Calculated properties

r2SCAN meta-GGA run on monoclinic Ga5In3P2As6 (C2), neutral antisite Ga on the In sublattice (Ga_In) (next to 3 As and 1 P), 32-atom cell, from the pure elements finished: defect formation enthalpy ΔHf = -0.20 eV
r²SCAN+rVV10 run on monoclinic SnPbSSe (Pm) finished: hole eff. mass (directional harmonic avg.) = 1.324 m0
HISS run on rhombohedral AlBAs2 (R3m), (11-20) surface, 9.2 Å film finished: ionization potential (IP) = 5.72 eV
DFT (PBEsol) run on Zr4NbPd3 (P4/mmm) finished: bulk modulus B0 = 146 GPa
SCAN run on rhombohedral Al5P2Sb3 (R3m), (11-20) surface, 8.3 Å film finished: conduction band minimum below the vacuum level = 4.20 eV
PET-MAD-S 1.6 (machine-learned potential) run on trigonal Sc3As2S (P-3m1), (10-10) surface, 16.3 Å film finished: surface formation energy = 1.91 J/m²
HSE06 hybrid DFT run on tetragonal Zn4HgTe5 (I-4m2), (100) surface, 4.4 Å film finished: calculated Eg (direct) = 2.539 eV
r2SCAN meta-GGA run on wolframite-type ScTaO4 (P2/c) finished: density = 6.841 g/cm³, ⟨dNN⟩ = 1.957 Å, cell parameter a = 4.816 Å, lattice parameter b = 5.703 Å, c = 5.125 Å, conventional-cell β = 91.43 degrees
DFT (PBEsol) run on monoclinic Zn10AuPd3Y2 (Cm) finished: mean nearest-neighbour (NN) distance of gold for a coordination number of 7 = 2.649 Å, mean nearest-neighbour (NN) distance of palladium for a coordination number of 7 = 2.571 Å
HSE06 hybrid DFT run on tetragonal MoBaO4 (I41/amd), P substitutional on O (P_O), 1 in 32 finished: cell parameter a = 8.109 Å, c = 7.149 Å, average distance from the dopant atom to the nearest neighboring atom = 2.259 Å, relative change in volume per atom = 2.210 %
r2SCAN meta-GGA run on Tl2Cr2PbO8 (R-3m), neutral Cr-on-Tl antisite, 26-atom cell, from the pure elements finished: defect formation enthalpy ΔHf = 0.60 eV
PET-MAD-S 1.6 (machine-learned potential) run on monoclinic ZnAuAgMgSr (C2) finished: V/N = 22.5 Å3/atom